At the HSE level, N on O's site in rutile SnO2 (space group P42/mnm) (charge 0, spin 1/2, about C2v symmetry, nucleus: O with 3 Sn at 2.06 to 2.07 Å, 2.93 Å from the atom with the most spin, mean of 4 alike, the higher in isotropic coupling's size of 2 such) shows a principal ¹⁷O hyperfine value (smallest in size) of -0.10 MHz, a principal ¹⁷O hyperfine value (middle in size) of -0.36 MHz, a principal ¹⁷O hyperfine value (largest in size) of -7.46 MHz and a core-polarization part of the isotropic ¹⁷O hyperfine coupling of 1.60 MHz.
At the PBEsol ΔSCF on r²SCAN+rVV10 geometries level, an O atom (in Cl3MoO; bonded to Mo) of reacted MoOCl4 (split into Cl3MoO (on Mo and O) and Cl (on Mo)) on Mo(110) with one threefold-site O atom per two top-layer Mo atoms (2×1 periodicity) (coverage 0.89 per nm²) (remark: its lab check passed, but had no case like this; other products may be lower) shows a core-level O 1s binding energy (from the Fermi level, calibrated to one measured line) of 530.65 eV.
According to ωB97M(2)//PBE0-D3(BJ), the gas-phase reaction Zn(iPr)2 + H2O → Zn(iPr)(OH) + C3H8 (remark: not checked against measurements) has a reaction enthalpy at 298 K of -85.5 kJ/mol.
According to GGA-PBEsol, tetragonal (P42/nmc) HfO2 with In on 6.25% of the cation sites and compensating vacancies on 1.56% of the O sites (stress-free, one quasi-random Hf30In2O63 cell) (remark: the same calculation in r2SCAN+rVV10 missed its lab check; the tetragonal cell is distorted, and is tetragonal only on average) has an energy relative to the polar Pca21 phase of 43.8 meV per formula unit.
According to r²SCAN+rVV10//rev-vdW-DF2, the reaction N2* → 2 N* on Si-terminated hexagonal MoSi2(10-11) (remark: the same calculation in rev-vdW-DF2 missed its lab check; the surface itself rearranges) has an activation barrier from the adsorbed reactant of 0.71 eV.
According to RPBE//rev-vdW-DF2, the reaction Ni(CH2CHCH2)(Cp)* → Ni(CH2CHCH)(Cp)* + H* on Ni/Si-terminated NiSi(111) has an activation barrier from the adsorbed reactant of 1.43 eV and an energy of the transition state relative to the gas-phase reactant of 0.86 eV.
At the ωB97M-V/SMD//B3LYP-D4 level, the second transition state in the aqueous cleavage of the Si-Si bond of Si(OH)3-SiH3 (a cluster model of silicon) by NH2O⁻ (3 further explicit waters, etchant at 1 mol/L, associative path; at this point: Si-Si breaks) shows a Si-Si Wiberg bond order (bond to the leaving group) of 0.33, an intrinsic atomic orbital charge on the central Si of 1.79 e and an intrinsic atomic orbital charge on the leaving Si of -0.21 e.
According to ωB97M-V//ωB97X-D3(BJ), the gas-phase dissociative ionization e⁻ + CH2=CMeCOOMe → CH3C(CH2)CO⁺ + OCH3 + 2 e⁻ (parent molecule: methyl methacrylate) has a thermochemical threshold energy at 0 K of 10.82 eV.